First-principles data

Hg5SSe4 in R3m, (11-20) surface, 4.3 Å film by DFT-PBEsol => conduction band minimum below the vacuum level 4.22 eV
intermetallic LuThAl6 in P-6m2, no. 187, neutral lutetium on the aluminum site (12-fold site), periodic cell with 24 atoms by optB88-vdW => density of states within about 0.4 eV of the Fermi energy 0.434 states/eV per atom